Calculated properties

1. SnPt3S2Se6, free-standing 2D crystal: LDA E_mix (reference: Pt2SSe3 and Sn2SSe3 sheets of the same type) -19.2 meV/atom